Calculated properties

Co-Au-Cu-Sn compound Co$_{2}$AuCuSn$_{4}$ (P$\bar{3}$m1); r²SCAN; lattice constant a: 4.044 Å; lattice constant c: 10.40 Å; density: 9.618 g/cm³; mean distance to the nearest neighbour: 2.574 Å; shortest distance between two atoms: 2.516 Å
NiAl4 (I4/mmm); r²SCAN; lattice constant a: 2.763 Å; lattice constant c: 18.78 Å; density: 3.860 g/cm³; mean distance to the nearest neighbour: 2.595 Å; shortest distance between two atoms: 2.483 Å
HfTiBr6 (P-31m); r2SCAN+D3(BJ); lattice constant a: 6.672 Å; lattice constant c: 6.157 Å
Hf-Zn compound Hf$_{2}$Zn (I4/mmm), substitutional titanium on the hafnium site, 1 in 18; r²SCAN; lattice constant a: 3.220 Å; lattice constant c: 11.19 Å; mean distance from the doped site to its 12 nearest neighbours: 3.021 Å; change in volume per atom: -0.928 %
hafnium niobium titanium carbide Hf$_{2}$Nb$_{2}$TiC$_{5}$ (R3m), substitutional tantalum on the titanium site, 1 in 4; r²SCAN; lattice constant a: 3.196 Å; lattice constant c: 39.16 Å; mean distance from the doped site to its 6 nearest neighbours: 2.226 Å; change in volume per atom: 0.377 %
Nb-Co-Cu compound NbCo$_{2}$Cu (Fm$\bar{3}$m), substitutional nickel on the copper site, 1 in 8; r²SCAN; lattice constant a: 5.793 Å; mean distance from the doped site to its 8 nearest neighbours: 2.517 Å; change in volume per atom: -0.227 %
magnesium cadmium mercury sulfide MgCd$_{3}$Hg$_{2}$S$_{6}$ (Cm); r²SCAN; lattice constant a: 13.72 Å; lattice constant b: 4.149 Å; lattice constant c: 11.70 Å
Ca-Rh-Cu compound CaRhCu$_{4}$ (F$\bar{4}$3m), substitutional zinc on the copper site, 1 in 16; r²SCAN; lattice constant a: 6.981 Å; mean distance from the doped site to its 6 nearest neighbours: 2.479 Å; change in volume per atom: 0.721 %